Calculated properties

Within r2SCAN+rVV10, a freestanding (101)-oriented rutile TiO2 (P42/mnm) film 6 cation layers thick ((2×1) surface cell, 2 extra O in peroxide form per face per 50 Å²) (remark: not checked against measurements) is found to have a surface stress along the cell's 9.17 Å edge (positive if tensile) of 2.88 N/m, a surface stress perpendicular to the cell's 9.17 Å edge (positive if tensile) of 2.41 N/m and a magnitude of the shear surface stress along the cell's 9.17 Å edge of 0.13 N/m.